RPBE on rescaled r2SCAN geometries gives a freestanding [001]-oriented nanowire, 1.51 nm in diameter, of titanium disilicide (TiSi2) (Cmcm) (45-atom Ti15Si30 repeat unit) (remark: this method missed its lab check on elements' work functions) a Φ of 4.21 eV.